According to PBEsol, LaPdZnGe2 (I-4m2) has a lowest zone-centre optic mode frequency (negative when imaginary) of 39.31 1/cm.

According to PBEsol, BaCaCu (I4mm, no. 107) has a lowest zone-centre optic mode frequency (negative when imaginary) of 69.47 1/cm, a phonon contribution to the basal-plane electrical resistivity at 300 K of 43.33 uOhm cm, a phonon-limited resistivity along the c axis at 300 K of 44.74 uOhm cm, an electron-phonon interaction constant lambda of 0.454 and a conduction-electron mean free path at 300 K of 4.262 nm.

At the MACE-MPA-0 (machine-learned potential) level, NiCuAl (Imma, no. 74) shows a lowest zone-centre optic mode frequency (negative when imaginary) of -102.3 1/cm.

At the PBEsol level, InGa$_3$SbAs$_3$ (Pm, no. 6) shows a lowest zone-centre optic mode frequency (negative when imaginary) of 22.43 1/cm.

At the Stillinger-Weber (force field) level, ordered CdS$_{0.2}$Se$_{0.8}$ (R3m, no. 160) shows a lowest zone-centre optic mode frequency (negative when imaginary) of 42.43 1/cm.

At the PBEsol level, YScAl$_2$N$_4$ (P4mm, no. 99) shows a lowest zone-centre optic mode frequency (negative when imaginary) of -195.1 1/cm.

According to r2SCAN, PdPtF$_6$ (R$\bar{3}$, no. 148) has a lowest zone-centre optic mode frequency (negative when imaginary) of 82.71 1/cm.

At the PET-MAD-S 1.6 (machine-learned potential) level, A15 Nb$_3$Au (under biaxial strain of +1% in the (110) plane, other dimensions fixed) shows a lowest zone-centre optic mode frequency (negative when imaginary) of 43.13 1/cm.

At the CHGNet 0.3.0 (machine-learned potential) level, CsKH$_2$I$_4$ (I422, no. 97) (P = 0.5 GPa) shows a lowest zone-centre optic mode frequency (negative when imaginary) of -536.9 1/cm.

At the HSEsol level, BaN2 (C2/c) (on the lattice of RaN2) shows a lowest zone-centre optic mode frequency (negative when imaginary) of 65.59 1/cm.

According to r2SCAN, Mn$_3$Ga$_2$Al (Cmmm, no. 65) ([010], [001] shear strain component = +3%) has a lowest zone-centre optic mode frequency (negative when imaginary) of 157.1 1/cm.

At the rVV10 level, CS$_{14}$ (R$\bar{3}$m, no. 166) (P = 6 GPa) shows a lowest zone-centre optic mode frequency (negative when imaginary) of 38.24 1/cm.

At the r2SCAN level, SrNb2O6 (C2/m) shows a lowest zone-centre optic mode frequency (negative when imaginary) of 111.1 1/cm, a mean electronic dielectric constant ε$_∞$ of 3.850 and a static refractive index n(0) averaged over directions of 1.962.

According to r2SCAN, ZrRhBi (F-43m) (+2% biaxial strain in the (001) plane) has a lowest zone-centre optic mode frequency (negative when imaginary) of 146.4 1/cm.

At the r2SCAN level, BaSrS2O8 (R-3) (at 5 GPa) shows a lowest zone-centre optic mode frequency (negative when imaginary) of 51.57 1/cm.

According to GFN1-xTB (tight binding), In$_6$N$_5$As (P31m, no. 157) has a lowest zone-centre optic mode frequency (negative when imaginary) of 53.20 1/cm.